Calculated properties

Q: What does r2SCAN ΔSCF on r2SCAN+rVV10 geometries give for a C atom (in C6H10; bonded to 2 C, and to O of the surface) of reacted 3-hexyne (inserted into a surface Si-O bond) on dehydrated a-SiO$_2$ surface carrying free OH groups (1.4 per nm²) alongside strained, exposed Si atoms (adsorbed at an areal density of 0.69/nm²) (remark: its lab check passed, but had no case like this; one small patch, and a learned potential made the glass; the surface is metastable, as it has a lower form; other products may be lower)?
A: The C 1s core ionization energy (relative to the vacuum level of the surface with no adsorbate, calibrated using one experimental peak) is 291.92 eV.